1. RbNaPuBr<sub>6</sub> (P-31c): r2SCAN+U net moment 0.4 μB per atom